Simulation summary

[r2SCAN+rVV10 on r2SCAN geometries] hydroxylated α-Al2O3(0001) with 15.3 bridging OH per nm², one impact of a neutral 25 eV Ar atom, normal-incidence trajectory, lateral offset 1.44 Å from H (0.8 Å above top) and 0.95 Å from O (at top), T = 0 K, evaluated when the force on the projectile is greatest (remark: not checked against measurements; one trajectory, not a mean): relative potential energy (reference: substrate at rest, projectile far from the surface) = 7.18 eV
[LAK on r2SCAN geometries] amorphous In-Zn mixed oxide with a molar In-to-Zn ratio of 2:1, O atom (bonded to 3 In and 1 Zn; 3.69 Å from the defect) at an O vacancy (charge +2; the missing O was bonded to 3 In; nearest metals In at 2.0 Å, In at 2.3 Å, Zn at 3.3 Å, In at 3.3 Å and In at 3.6 Å) (remark: such values missed their lab check; a learned potential made the glass; the structure isn't a minimum in HSE06; includes a lasting rearrangement of the glass): nuclear quadrupole coupling constant C_Q of ¹⁷O = -2.07 MHz
[HSE06] near-interface O vacancy with N incorporated in an amorphous Al2O3/bixbyite In2O3(001) stack, 7.3 Å inside the bixbyite In2O3 layer, measured from interface 1 (remark: one site in one model; the defect moves or rebonds away from this site; this method missed its lab check): isotropic 14N hyperfine parameter at the most spin-polarized atom in charge state +4 = 44.3 MHz
[LAK on r2SCAN geometries] amorphous In-Zn mixed oxide with a molar In-to-Zn ratio of 5:1, In atom (bonded to 5 O at 2.06 to 2.18 Å), melt-quench model no. 5, without defects (remark: such values missed their lab check, which had only other elements; a learned potential made the glass): ¹¹⁵In C_Q = 312 MHz
[CCSD(T)//ωB97X-D3(BJ)] Cl-loss channel forming MoCl4(OH)⁻ in DEA to gaseous MoCl5(OH) (remark: not checked against measurements; a large triples correction): thermodynamic threshold energy at 0 K = -2.72 eV
[harmonic transition-state theory on rev-vdW-DF2] decomposition of surface-bound MoO2F2 to surface-bound MoOF2 and O on Mo(110) with 10.7 coadsorbed Si atoms per nm², simulation cell of 1.12 nm² in the surface plane (remark: this method missed its lab check on clean surfaces' barriers; the barrier may be too high, as the path starts above the reactants' lowest state; may be too fast, as any rise to the separated fragments isn't counted): reactive sticking coefficient at 300 °C (log10) = 0.0
[PBEsol on r2SCAN geometries] IrAl intermetallic in No. 221, Mo diffusing by the vacancy mechanism, substitutional on the Ir site, paired with V_Ir (remark: the same calculation in r2SCAN missed its lab check; may not be converged with the cell's size; a structure wasn't relaxed in its final electronic state; an upper bound): diffusion activation energy at constant vacancy concentration = 5.14 eV
[r2SCAN+rVV10] (10-14) surface of CoCl2 with one extra CoCl2 unit, reaction Co(NMe2)* + Cl* + HNMe2(g) → Co(NMe2)2* + HCl(g) at the added Co atom (originally bonded to 4 Cl), lateral cell area of 1.49 nm² (remark: not checked against measurements): reaction energy ΔE for taking up the ligand = 0.51 eV